Calculated properties

PBEsol on HSE06 geometries gives Sc on Mg's site next to a vacancy of Mg in MgO [Fm-3m] (charge 0, spin 1/2, about Cs symmetry) (remark: HSE06, which gave the structure, may spread the hole too far) a summed spin population Σρ(Mg) of -0.01 electrons, a summed spin population Σρ(O) of 1.01 electrons and a summed spin population Σρ(Sc) of 0.00 electrons.
r²SCAN gives a defect pair of substitutional carbon on the oxygen site and substitutional gallium on the aluminum site in sapphire (alumina) (charge 0, C1 symmetry, atom: the defect's C, with 1 Ga and 3 Al as neighbours) a highest single-atom vibrational wavenumber with all other atoms frozen of 845 cm^-1, a second-highest vibrational wavenumber from the single-atom partial Hessian (all other atoms frozen) of 606 cm^-1 and an Einstein wavenumber along the softest principal axis (all other atoms fixed) of 389 cm^-1.
PBE0-D3(BJ)//ωB97X-D3(BJ) predicts that the product complex of the gas-phase abstraction Pt(MeCp)(CH3)3 + O → Pt(MeCp)(CH2)(CH3)2 + OH (multiplicity = 3) (remark: not checked against measurements) has a H(298 K) − ΣH(free reactants, 298 K) of -49.9 kJ mol⁻¹.
r²SCAN molecular dynamics gives one impact of a neutral 25 eV He atom on bare W(100) slab (θ = 0° from the surface normal, impact parameter b = 1.45 Å (W, top layer) and 1.35 Å (W, depth 1.5 Å), T<sub>slab</sub> = 0 K, depth = 0 at the topmost host atom, negative above) (remark: the total energy wasn't well conserved; one trajectory, not a mean) a kinetic energy of the substrate at t = 409.5 fs of 5.20 eV.
optB88-vdW//rev-vdW-DF2 predicts that the reaction Mo(PhMe)2(g) + chd(g) → Mo(s) + cyclo[CH2CH2CH2CH2CHCH](g) + 7/3 C6H6(g) (chd: 1,3-cyclohexadiene) (remark: this method missed its lab check, putting depositions too far uphill) has a reaction energy without zero-point or thermal corrections of -1.69 eV, a free energy change of the reaction at 200 °C, 1 bar of each gas of -2.54 eV, a free energy change of the reaction at 300 °C, 1 bar of each gas of -2.72 eV and a free energy change of the reaction at 400 °C, 1 bar of each gas of -2.89 eV.
TASK on r²SCAN geometries predicts that BP (F-43m) with 3.12% of the P atoms replaced by Se (1.3×10²¹ cm⁻³) (without spin-orbit coupling, periodic arrangement of neutral dopant atoms, undoped bulk r2SCAN cell dimensions) (remark: the same calculation in HSE06 missed its lab check) has a calculated electron-induced band gap change in the pristine host (jellium model, equal carrier density) of -0.019 eV, a m*<sub>opt</sub> (undoped host + jellium, same electron concentration) of 0.386 m_e and an unscreened Drude plasma energy with the dopants replaced by jellium at the same free-electron density of 2.19 eV.
r²SCAN predicts that a Zn atom (bonded to 4 O at 1.90 to 2.29 Å) in amorphous mixed oxide of indium, gallium and zinc in the atomic proportions 3:1:1 (pristine structure from quench run 7) (remark: such values missed their lab check; a learned potential made the glass) has a ⁶⁷Zn NMR quadrupolar coupling parameter C_Q of 37.8 MHz and a quadrupolar asymmetry of 0.25.
LAK on r²SCAN geometries predicts that MgZnO<sub>2</sub> in space group Pmc2₁ with 3.12% In substitution on the Zn sublattice, 6.6×10²⁰ cm⁻³ (periodically doped ordered alloy, neutral impurities, r2SCAN cell parameters from before doping, excluding SOC) (remark: the same calculation in HSE06 missed its lab check) has a calculated electron-induced band gap change in the pristine host (jellium model, equal carrier density) of -0.004 eV, an optical gap widening in a charged cell of the undoped host with as many extra electrons and a uniform positive background of 0.742 eV, a m*<sub>opt</sub> (undoped host + jellium, same electron concentration) of 0.440 m_e and an unscreened Drude plasma energy with the dopants replaced by jellium at the same free-electron density of 1.44 eV.
r²SCAN+rVV10 gives the reaction Hf-O + CH3OH → Hf-OCH3 + H-O of one molecule with one Hf-O bond in amorphous HfSiO4 (at the bond with the lowest transition state found) (remark: barely checked against measurements; a learned potential made the glass; probably about 0.2 eV too low, to judge by coupled cluster on molecules; the search is unsure in glasses with a metal; includes the molecule's move from another atom, where it may react more easily) a transition-state energy above the molecule's lowest state beside the bond of 0.35 eV.
HSE06 gives a defect pair of substitutional scandium on the hafnium site and hydrogen at an interstitial site in monoclinic hafnium oxide [P2<sub>1</sub>/c, #14] (charge +1, spin 1/2, about C1 symmetry, nucleus: O with 3 Hf at 2.02 to 2.21 Å, 2.74 Å from the atom with the most spin) a ¹⁷O Fermi contact term of -9.57 MHz, an anisotropic part b of the ¹⁷O hyperfine interaction (A∥ = a<sub>iso</sub> + 2b) of -9.55 MHz, a ¹⁷O quadrupolar coupling constant C<sub>Q</sub> of -0.98 MHz, a η<sub>EFG</sub> of 0.15, a ∫(ρ↑ − ρ↓) dV over the atom's Voronoi cell of 0.054 electrons and a spin-up minus spin-down s occupation in the atom's PAW sphere of 0.002 electrons.
r²SCAN-D4//ωB97X-D3(BJ) gives the gas-phase dissociative electron attachment e⁻ + GeMe3(NiPr2) → GeMe3⁻ + NiPr2 (remark: not checked against measurements) a reaction threshold energy from thermochemistry at 0 K of 1.65 eV.
RPBE on rescaled r²SCAN geometries gives F trapped at a vacancy of W in W2C [P-31m] (F next to 3 W and 1 C, including the vacancy's formation, F taken from HF with release of H2, removed W referred to the pure element) (remark: not checked against measurements) an E<sub>sol</sub> (no ZPE) of 2.79 eV and a ΔE<sub>sol</sub> (with r2SCAN ZPE correction) of 2.74 eV.
HSE06 on r²SCAN geometries gives a Ga atom (bonded to 4 O; 3.56 Å from the defect) at an O vacancy (charge +2; the missing O was bonded to 3 Ga; nearest metals Ga at 2.4 Å, Ga at 2.8 Å, Ga at 2.9 Å, Ga at 3.2 Å and Ga at 3.3 Å) in amorphous mixed oxide of indium, gallium and zinc in the atomic proportions 1:4:1 (remark: such values missed their lab check; a learned potential made the glass; includes a lasting rearrangement of the glass; the sign means little, as η is near 1) a gallium-71 quadrupolar coupling C_Q of -20.6 MHz.
PBE0-D3(BJ) on r²SCAN+rVV10 geometries gives the reaction La-O + HBr → La-Br + H-O of one molecule with one La-O bond in La<sub>2</sub>O<sub>3</sub> with an amorphous structure (one typical site with d(La–O) = 2.41 Å, CN(attacked La) = 6 O, CN(leaving O) = 4 La, ∠La–O–La = 95°, 98° and 110° to this bond) (remark: a learned potential made the glass; the molecule falls apart with no barrier; the attacked bond doesn't fully break) a calculated cell bandgap at the Γ point after the reaction of 5.59 eV.
rev-vdW-DF2 gives the band of the Ru-O stretch of O bonded to three Ru and Ti (the lower in wavenumber of 2 such; 2 modes per cell) at the reacting site after the step Ti(NMe2)4 → Ti(NMe2)3* + NMe2* on Ru(0001), with a quarter layer of O in hcp hollows (2×2) (1.0 nm² cell) (remark: such values missed their lab check in r2SCAN+rVV10; the product may have lower forms) a mean harmonic wavenumber weighted by IR intensity of 417 cm^-1.
r²SCAN gives a defect pair of substitutional lanthanum on the calcium site and a fluorine self-interstitial in α-calcium fluoride (most favourable atomic arrangement for each defect charge) (remark: the supercell may bias an open shell's anisotropy; not checked against measurements) a minimum dE_f/dε over defect orientations for biaxial tensile strain in the (001) plane, q = +1, E<sub>F</sub> at the VBM of -139 meV/%, a (dE_f/dε_∥)_max over orientations, (001) biaxial strain, tension positive, q = +1, E<sub>F</sub> = E<sub>VBM</sub> of -125 meV/%, a rate of change of the formation energy with uniaxial-stress tensile strain along [110], q = +1, Fermi energy at the valence band edge, lowest value over orientations of -54 meV/% and a max. dE_f/dε over orientations (uniaxial stress ∥ [110], tensile ε > 0, q = +1, E<sub>F</sub> = E<sub>VBM</sub>) of -17 meV/%.